| Compound | Symmetry | Case | Method | Remark | Result |
|---|---|---|---|---|---|
| Co₂CuAs₂O₈ | P1̄ | (001) facet, 12.4 Å film | r2SCAN+rVV10 | - | ionization potential 6.5 eV |
| pyrochlore-type scandium disilicate | - | - | DFT-PBEsol | - | median energy of the optical transitions 8.906 eV |
| ZnAg₄Sr | P3m1 | Ca_Sr center, 1 in 9 | DFT-HSE06 | - | substitution energy 0.1 eV |
| Al₃Mo₂V₂ | R3̄m | neutral Mo_Al center (14-fold site), 28-atom cell, from the pure elements | TM | doubtful: it includes the strain energy of another functional's geometry | formation energy 0.5 eV |
| CoTi₄ | I4/m | (100) facet, 14.0 Å film | HISS | doubtful: it includes the strain energy of another functional's geometry | surface energy 2.3 J/m2 |
| Zn₂SrK₂S₄ | C2/m | - | r2SCAN+D3(BJ)-ATM | - | volume 25 Å³/atom |
| RhInBi | F-43m | Cu substituting for Rh, 1 in 8 | DFT-PBEsol | doubtful | substitution energy 0.7 eV |
| Mo₂V | - | (010) film, about 11 Å thick ({110} on the underlying cubic axes), with Nb for the outermost V | DFT-r2SCAN | - | work function 4.6 eV |